Simulation summary

compound, symmetry, case, method, remark, result
BAs, "F-43m, cubic", "shear displacement of 1/6[11-2] across the (111) slip plane, in the glide set, with 2×10²⁰ free holes per cm³", PBEsol on r2SCAN geometries, not checked against measurements, unstable stacking fault energy (relaxed only along the normal) 2303 mJ/m²; fault energy after the whole slip (relaxed only along the normal) 28.1 mJ/m²
one added water molecule (whole or as two hydroxyls) in amorphous In-Ga oxide (In:Ga = 1:2), -, "at a site beside a void where it rests at charge 0 as two hydroxyls, with O bonded to Ga at 1.84 Å, Ga at 1.94 Å, and O bonded to Ga at 1.93 Å, Ga at 2.01 Å, Fermi level at the conduction band minimum, against water vapour", HISS, "a learned potential made the glass; not checked against measurements, and a related check on crystals missed; without dispersion; one site in one model", formation energy (charge 0) -1.12 eV
amorphous In-Ga-Zn-O (In:Ga:Zn = 4:2:3), -, "O atom (bonded to 1 In, 1 Ga and 2 Zn; 2.99 Å from the defect) at interstitial H (charge +1; as a hydroxyl; nearest metals Zn at 2.5 Å, Zn at 2.5 Å, In at 2.5 Å, Ga at 2.8 Å and Ga at 2.8 Å)", r2SCAN, such values missed their lab check; a learned potential made the glass, quadrupole coupling C_Q of ¹⁷O 0.24 MHz; field-gradient asymmetry η 0.52
V_O containing one H in amorphous In_1Ga_4Zn_1O_x, -, "mean over 3 sites with 2 Ga + 1 Zn around the site, Fermi level at the conduction band minimum, against ½O2 and ½H2", HSE06, a learned potential made the glass; not checked against measurements, formation energy (charge +1) 3.79 eV
Cu, "Fm-3m, cubic", "decohesion at a (111) layer of gallium atoms substituting for copper, 4.52 Ga per nm² or 1 per 4 primitive cells of the plane, neutral cell, cut between atomic planes 2.06 Å apart", RPBE on rescaled r2SCAN geometries, not checked against measurements, "change in the rigid work of separation per Ga atom (from the pure crystal's) -0.39 eV; peak traction (in rigid separation, estimated at r2SCAN's peak opening) 15.7 GPa; relative change in the peak traction (from the pure crystal's, estimated at r2SCAN's peak opening) -9.7 %"
gas-phase reaction MoCl5(OMe2) → MoCl5 + Me2O, -, -, a collision-limit estimate on r2SCAN-D4//PBE0-D3(BJ), not checked against measurements, log10 of an upper bound on the high-pressure rate constant in s⁻¹ (200 °C) 11.2; log10 of an upper bound on the high-pressure rate constant in s⁻¹ (300 °C) 12.3; log10 of an upper bound on the high-pressure rate constant in s⁻¹ (400 °C) 13.1
gaseous GaF2I, -, -, HSE06-D3(BJ)//r2SCAN+rVV10, only r2SCAN+rVV10 has a lab check's verdict, "dimerisation energy (per dimer, negative if bound) -1.61 eV"
an isolated pair of neutral Be and B atoms, -, "lowest electronic state found, head-on collision, by centre-of-mass energy", scalar-relativistic Hartree-Fock, not checked against measurements, distance of closest approach (at 1000 eV) 0.145 Å; distance of closest approach (at 3000 eV) 0.0667 Å